Compound  Space group  Functional  Remark  Result
ZrIr2Zn  P4/mmm  vdW-DF3-opt1  doubtful  mean Fermi velocity 5.642 10⁵ m/s
TiBiS2  P-6m2  PET-OMat-S (machine-learned potential)  -  elastic constant C44 15.22 GPa; Poisson's ratio (Hill average) 0.324; longitudinal speed of sound in a polycrystal 4.191 km/s; transverse speed of sound in a polycrystal 2.138 km/s; elastic Debye temperature 254.6 K